Calculated properties

crystal & space group & system & theory & remark & result \\
\hline
amorphous multicomponent oxide with In, Ga and Zn cations in a mole ratio of 1:1:2 & - & Zn atom (bonded to 4 O at 1.94 to 1.97 Å), defect-free, melt-quenched sample 7 & LAK on r²SCAN geometries & such values missed their lab check; a learned potential made the glass; the sign means little, as η is near 1 & ⁶⁷Zn quadrupole coupling constant (C_Q) 16.2 MHz \\
an extra Sb atom in phosphosilicate glass with one P to eight Si & - & charge 0, mean over cells' lowest sites & DFT (r2SCAN) & this method missed its lab check; the glass is a bond-switching model & separation of the antimony atom from its closest neighbor 2.42 Å \\
rearranged form of amorphous Al2O3 with F & - & one impact of a neutral 25 eV Ar atom, incident along the normal, on a line that passes 0.41 Å from Al 1.6 Å below the top and 1.94 Å from O 0.8 Å below the top, slab at 0 K, at the moment of the greatest force on the projectile & r²SCAN+rVV10 on r²SCAN geometries & not checked against measurements; one trajectory, not a mean; a learned potential made the glass & potential energy with respect to the substrate at rest and the projectile at infinite separation 13.52 eV \\
aqueous oxidation of the Si-Si bond of SiH2-SiH2 in the ring SiH2(SiH2)5 (a cluster model of amorphous silicon) by peracetic acid & - & 3 additional explicit water molecules, 1 M etchant, single-step oxidation & ωB97M-V/SMD//B3LYP-D4 & this method missed its lab check & activation free energy at 25 °C (largest rise from the reactants or any earlier minimum) 117.4 kJ/mol; log10 of the Eyring rate constant per bond (s⁻¹) at 25 °C and 1 M etchant -7.8; log_10 of the per-bond second-order Eyring rate constant (M⁻¹ s⁻¹) at 25 °C in the dilute limit -7.8 \\
monoclinic hafnium dioxide & P2$_1$/c, no. 14 & complex of sulfur substituting for oxygen and tantalum substituting for hafnium, charge -1, spin 1, on the O site with 3 Hf at a mean 2.08 Å, about C1 symmetry, nucleus: Ta with 6 O at 2.14 to 2.24 Å and 1 S at 2.33 Å, part of the defect and with the most spin & PBEsol on HSE06 geometries & - & net unpaired spin inside the atomic Voronoi polyhedron 1.034 electrons \\
the product complex of the gas-phase ligand exchange RhCl(PF3)2 + Al(C2H5)3 → Rh(C2H5)(PF3)2 + Al(C2H5)2Cl & - & singlet & ωB97M-V//ωB97X-D3(BJ) & not checked against measurements & 298 K enthalpy referenced to the isolated reactants -198.0 kJ/mol \\
alpha-quartz silicon dioxide & P3$_2$21, no. 154 & lead substituting for silicon, charge -1, spin 1/2, about C1 symmetry, nucleus: O with 1 Si at 1.59 Å and 1 Pb at 2.18 Å, 2.18 Å from the atom with the most spin & r²SCAN on HSE06 geometries & in a test radical the isotropic part was over 25% off the all-electron value & a$_{iso}$(¹⁷O) -120 MHz; ¹⁷O anisotropic hfi parameter (A∥ − a)/2 -41.4 MHz \\
2H-tungsten disulphide & P6$_3$/mmc, no. 194 & complex of nitrogen substituting for sulfur and niobium substituting for tungsten, 2H polytype, at the measured lattice, charge 0, Cs symmetry, local vibrational mode: the highest of 5 & hybrid DFT (HSE06) & - & harmonic vibrational wavenumber 646 cm-1 \\
A-lanthanum(III) oxide & - & nickel substituting for lanthanum, charge 0, spin 3/2, about C3v symmetry, nucleus: O with 1 Ni at 1.94 Å and 3 La at 2.35 Å, 1.94 Å from the atom with the most spin & r²SCAN on HSE06 geometries & in a test radical the isotropic part was over 25% off the all-electron value & a$_{iso}$(¹⁷O) -19.5 MHz; ¹⁷O anisotropic hfi parameter (A∥ − a)/2 -8.36 MHz \\
ferroelectric Pca2_1 HfO$_2$(001) film sandwiched between Mo(110) electrodes under short-circuit conditions & - & 8 cation planes thick, bcc Mo strained to fit the film, abrupt single-domain model, polarization counted from cubic fluorite, with 1/2 O removed and 1/2 N added for each outermost cation at its top interface, polarized toward the top interface, planes counted from the interface that the polarization points away from & r²SCAN+rVV10 & not checked against measurements & DOS(E$_F$) of cation plane 1 0.11 per eV per cation; DOS(E$_F$) of cation plane 2 0.0065 per eV per cation; DOS(E$_F$) of cation plane 3 0.00033 per eV per cation; DOS(E$_F$) of cation plane 4 3e-05 per eV per cation; DOS(E$_F$) of cation plane 5 7.9e-05 per eV per cation; DOS(E$_F$) of cation plane 6 0.00096 per eV per cation \\
reaction Ni(tmeda)Cl2* → Ni(CH3N(CH3)CH2CHN(CH3)CH3)Cl2* + H* on Al/Ni-terminated NiAl(110) precovered with 11.0 H per nm² & - & 1.64 nm² cell, tmeda: tetramethylethylenediamine & rev-vdW-DF2 & this method missed its lab check on clean surfaces' barriers; the surface itself rearranges & E$_{TS}$ − E$_{IS}$, with the adsorbed reactant as initial state 2.70 eV; transition-state energy referenced to the vapor-phase reactant 0.90 eV; ΔE$_{TS}$ relative to the clean surface (gas-phase reference for both) 0.35 eV \\
HfZrO$_4$ (HZO) & Pc, no. 7 & complex of aluminum substituting for zirconium and fluorine substituting for oxygen, polar orthorhombic phase, Hf and Zr in alternate (001) planes, charge -1, spin 1/2, on the O site with 1 Hf and 2 Zr at a mean 2.11 Å, about C1 symmetry, nucleus: O with 2 Zr at 2.11 to 2.31 Å and 2 Hf at 2.13 to 2.18 Å, 2.31 Å from the atom with the most spin & r²SCAN on HSE06 geometries & - & ¹⁷O quadrupolar coupling constant C$_Q$ -1.08 MHz; net unpaired spin inside the atomic Voronoi polyhedron 0.078 electrons \\
amorphous multicomponent oxide with In, Ga and Zn cations in a mole ratio of 1:1:4 & - & O atom (bonded to 1 In and 2 Zn; 3.03 Å from the defect) at an O vacancy holding one H (charge -1; as H on metal; the missing O was bonded to 1 In, 1 Ga and 2 Zn; nearest metals Ga at 1.9 Å, Zn at 2.1 Å, In at 2.4 Å, Zn at 2.6 Å and In at 3.3 Å) & LAK on r²SCAN geometries & such values missed their lab check; a learned potential made the glass; it may ionize in a larger cell; metals trap two of the electrons, and in HSE06 such forms are almost never as stable as charge +1 & electric quadrupole coupling constant C_Q of the O-17 nucleus 5.05 MHz \\
gas-phase oxygen transfer MoCp(CO)(NO) + N2O → MoOCp(CO)(NO) + N2 & - & - & PW6B95-D3(BJ)//ωB97X-D3(BJ) (ωB97X-V for some structures) & the same calculation in ωB97M-V missed its lab check on transition metals' reaction enthalpies & enthalpy change from reactants to products at 298 K -266.3 kJ/mol \\
Ta2C & P-3m1 & dissolved Hf, rich limits set by the pure elements or spontaneous vacancies, ignoring other compounds & PBEsol on r²SCAN geometries & the same calculation in r2SCAN missed its lab check & Q (V_Ta mechanism, equilibrium, Ta-rich, from the most stable site) 8.89 eV; activation energy for Ta-vacancy-mediated diffusion at equilibrium under C-rich conditions, referenced to the most stable site 7.89 eV \\
gaseous As(OEt)3 & - & name: triethoxyarsine & binary-encounter-Bethe (BEB) theory on G0W0 levels//ωB97X-D3(BJ) & not checked against measurements & total electron impact ionisation cross-section at 10 eV 0.0349 Å²; total electron impact ionisation cross-section at 12 eV 0.665 Å²; total electron impact ionisation cross-section at 15 eV 2.98 Å²; total electron impact ionisation cross-section at 20 eV 8.60 Å²; total electron impact ionisation cross-section at 30 eV 17.2 Å²; total electron impact ionisation cross-section at 50 eV 24.6 Å² \\
NH$_2$/H-terminated GaN(10$\bar{1}$0) (one NH$_2$ on each top-layer Ga, one H on each top-layer N) & - & Ga atom (in C2H6Ga; bonded to 2 C, and to 2 N of the surface) of the adsorbed product of the step N-H* + GaMe3 → N-GaMe2* + CH4, adsorbed at an areal density of 1.01/nm² & r²SCAN+rVV10 & the product may have lower forms & minimum Ga–C bond length 1.99 Å; Ga-C bond length (max) 2.00 Å; shortest adsorbate–surface Ga–N distance 2.00 Å; longest Ga–N(surf) bond length 2.03 Å; vertical position with respect to the top non-H surface atom prior to adsorption 0.2 Å \\
amorphous In-Zn oxide (In:Zn = 1:5) & - & O atom (bonded to 2 In and 3 Zn; to 2 In and 2 Zn without the defect; 3.20 Å from the defect) at an O vacancy (charge +2; the missing O was bonded to 2 In and 2 Zn; nearest metals Zn at 2.3 Å, Zn at 2.4 Å, In at 2.4 Å, In at 2.7 Å and Zn at 2.9 Å) & HSE06 on r²SCAN geometries & such values missed their lab check; a learned potential made the glass & electric quadrupole coupling constant C_Q of the O-17 nucleus -2.56 MHz \\
hexagonal Ta$_5$N$_6$ & P6$_3$/mcm, no. 193 & oxygen interstitial migration, along the slowest direction, in the (001) plane & r²SCAN+rVV10 + harmonic transition-state theory on rescaled r²SCAN geometries and vibrations & not checked against measurements; the real crystal is probably full of vacancies, unlike this ideal one; a lower path may have been missed; most of the impurity would be trapped at vacancies, so a measured diffusivity would be lower & log₁₀[D(100 °C)/(m² s⁻¹)] -39.7; log₁₀[D(400 °C)/(m² s⁻¹)] -24.7; log₁₀[D(800 °C)/(m² s⁻¹)] -17.8; activation energy for diffusion from the Arrhenius slope at 400 °C 2.49 eV; base-10 logarithm of the Arrhenius prefactor for diffusion in m²/s at 400 °C -6.1 \\
parallel bilayer of H-WTe2 on PtS2 in AbC AbA stacking & - & atomic planes listed from the bottom, A/B/C for anions, layers strained to share one in-plane unit cell & rev-vdW-DF2 & not checked against measurements & VBM relative to the vacuum level above -4.915 eV; E$_C$ − E$_{vac}$,top -4.361 eV \\
interstitial O near the interface of HfO$_2$/SiO$_2$ on Si(001) & - & 0.1 Å into the amorphous SiO2 from interface 2, the first interface of SiO2 with HfO2, bonded to 1 Hf + 1 O + 1 Si at charge 0, bonded to 1 Hf + 1 Si at charge -2, Fermi level at the VBM of Si, against O2 molecules & hybrid DFT (HSE06) & one site in one model; the defect moves or rebonds away from this site; its depth differs with its charge; not checked against measurements & defect formation energy E$_f$ for q = -2 -1.91 eV \\
Si-Si bond oxidation by H$_2$O$_2$ in water (silicon cluster model SiH$_2$(SiH$_3$)-SiH$_3$) & - & 2 extra explicit H2O, [etchant] = 1 M, multistep oxidation pathway & ωB97M-V/SMD//B3LYP-D4 & this method missed its lab check & gas-phase electronic contribution to the activation free energy at 25 °C 119.1 kJ/mol; continuum solvation contribution to the Gibbs energy of activation at 25 °C -45.7 kJ/mol; contribution of the zero-point energy change to the free energy of activation at 25 °C 0.8 kJ/mol; thermal enthalpy term in the activation free energy at 25 °C 1.9 kJ/mol; -TΔS term in the Gibbs free energy barrier at 25 °C 42.4 kJ/mol \\
CoSi & P213 & free-standing 3.07 nm thick (100) film, 56 atomic layers, both faces Co/Si-terminated and cut 1.32 Å above the next Co/Si layer & DFT (r2SCAN) & not checked against measurements; magnetic here, unlike the bulk, perhaps spuriously & energy per atom relative to the bulk crystal at 0 K 0.111 eV atom⁻¹; surface excess energy based on nominal area at 0 K 2.60 J/m^2 \\
4H-SiC(11$\bar{2}$0), clean before adsorbing 7.5 Br nm⁻² & - & reaction Br(g) → Br(surface), surface area of 1.07 nm² per cell & rev-vdW-DF2//r²SCAN+rVV10 & r2SCAN+rVV10 missed its lab check on metals & integral reaction energy at this coverage, averaged from zero coverage -2.83 eV \\
gas-phase dissociative ionization e⁻ + Co(CO)2(NO)(NMe3) → Co(CO)2(NO) + NMe3⁺ + 2 e⁻ & - & - & ωB97M-V//ωB97X-D3(BJ) & not checked against measurements; spin-contaminated & thermochemical reaction threshold ΔE(0 K) 8.82 eV \\
gas-phase DEA reaction HfF$_4$(C$_2$H$_4$) + e⁻ → HfF$_3$(C$_2$H$_4$)⁻ + F & - & - & CCSD(T)//ωB97X-D3(BJ) & not checked against measurements & thermochemical reaction threshold ΔE(0 K) 4.27 eV \\
Ti diffusion along the coincidence interface of Cu(111) with N-terminated WC-type TaN(0001) & - & matched at 4:3 surface cells, rotated by 30°, TaN strained by -0.6% and -0.6% & RPBE & the same calculation in r2SCAN missed its lab check; an idealized interface & ΔE$_{sub}$ of Ti relative to the most stable Ti state there 0.05 eV; energy of the Ti–vacancy pair on the Cu lattice sites above the Ti ground-state configuration there 0.00 eV \\
O vacancy near the interface of orthorhombic HfO$_2$(100) on amorphous SiO$_2$ & - & a-SiO$_2$ side, 2.1 Å from interface 2, site with 2 Si nearest neighbors & hybrid DFT (HSE06) & one site in one model; a metastable level; not converged with the cell's size; this method missed its lab check & ε(+2/+1) above the valence band of orthorhombic-phase HfO$_2$ 2.43 eV; ε(+2/+1) below the CBM of orthorhombic HfO$_2$ 3.60 eV; Fermi level above the amorphous SiO$_2$ VBM at which charge states +2 and +1 have equal formation energy 2.89 eV; E$_c$ − E(+2/+1), amorphous SiO$_2$ 4.59 eV \\
bare tetragonal SrTiO3(001), SrO-ended & - & ordered monolayer of the thiol C12H26S (R-SH → RS* + H*, R = dodecyl, H* on a surface anion), Γ = 3.3 molecules nm⁻², 1/cell & BEEF-vdW on rev-vdW-DF2 geometries & not checked against measurements & per-molecule reaction energy ΔE$_r$ (from the uncoated surface and gaseous reactant, ΔE$_r$ < 0 favorable) -1.91 eV \\
hexagonal WSe$_2$ (tungsten diselenide) & P6$_3$/mmc, no. 194 & 2H, (0001)[2$\bar{1}$$\bar{1}$0] shear, all other stress components relaxed & r²SCAN+rVV10 & - & gap between the layers (at 0% shear strain) 3.254 Å; gap between the layers (at 1.4% shear strain) 3.256 Å; gap between the layers (at 3.5% shear strain) 3.272 Å; gap between the layers (at 5.2% shear strain) 3.294 Å; gap between the layers (at 6.1% shear strain) 3.309 Å; gap between the layers (at 7% shear strain) 3.323 Å \\
F-passivated 2×1 Si(100) surface with each dimer atom capped by a single F & - & one impact of a neutral 25 eV Xe atom, impinging normally, impact parameters 1.31 Å (Si, 2.5 Å below the top) and 0.63 Å (Si, 3.9 Å below the top), slab 0 K, depth below the host's uppermost atom, negative if above & r²SCAN molecular dynamics & one trajectory, not a mean & potential energy gained by the system at time 67.5 fs 2.77 eV; potential energy gained by the system at time 79.6 fs 5.85 eV; potential energy gained by the system at time 96.1 fs 10.46 eV; potential energy gained by the system at time 135.1 fs 16.16 eV; potential energy gained by the system at time 297.1 fs 17.23 eV; potential energy gained by the system at time 507.1 fs 14.64 eV \\
reaction Al(dmap)Cl2* → AlCl2* + dmap* on Al/Cu-terminated θ-CuAl2(101) & - & dmap: 1-dimethylamino-2-propoxide & harmonic transition-state theory on optB88-vdW//rev-vdW-DF2 & the same calculation in rev-vdW-DF2 missed its lab check on barriers & lg(k$_{fwd}$/s⁻¹) at 200 °C -0.9; lg(k$_{fwd}$/s⁻¹) at 300 °C 1.7; lg(k$_{fwd}$/s⁻¹) at 400 °C 3.5; log10 of the reverse rate constant in s⁻¹ at 300 °C, per site at unit coverages 6.0; log10 γ at 300 °C, γ = reaction probability per gas-surface collision -1.3 \\